Computed values

When IrNiGe2(111) in Pmn21 (slab: large) is calculated with RPBE, the energy of hydrogen adsorption with the revised Perdew–Burke–Ernzerhof (RPBE) functional is -0.56 eV, the energy of sulfur adsorption with the revised Perdew–Burke–Ernzerhof (RPBE) functional is -1.271 eV and the RPBE adsorption energy difference E_ads(H) − E_ads(S) is 0.71 eV.
When Mo3OsSc17O36 in P1 is calculated with DFT-HSE06, the calculated energy gap is 1.20 eV.
We ran r2SCAN+rVV10 on AlYSe3 in P21/c and found that its volume is 25.9 A^3/atom.
When the (110) surface of Li2BaSnS4 in I-42m is calculated with DFT-r2SCAN, the surface energy per unit area is 0.56 J/m^2.
When SrGeSe2 in Pmc21 is calculated with DFT-r2SCAN, the density ρ is 5.01 g/cm^3, the ΔE vs. competing phases is 50 meV per atom and the atomization energy per atom is 3.96 eV atom⁻¹.
We ran DFT-HSE06 on ZnCd3Te4 in P-43m and found that its calculated minimum direct energy gap is 1.71 eV and its calculated SOC-corrected band gap is 1.41 eV.
We ran r2SCAN+rVV10, against HSE06's band edges on As on the S site (As_S) in Sb16Se21S3 in P-1 and found that its donor ionization energy is 1.02 eV, its acceptor ionisation energy (EA − EV) is 0.45 eV and its depth of the defect's deepest level from the nearer band edge is 0.45 eV.
When Sb3O2F5(100) in P2/c is calculated with r2SCAN+rVV10, the surface energy per unit area is 0.35 J/m^2.